[PW91] Fe4HfMnO8 in F-43m (remark: not the ground state; doubtful: it includes the strain energy of another functional's geometry): ΔE_mix vs. Fd-3m Fe2HfO4 and Fd-3m Fe2MnO4 = -19.66 meV/atom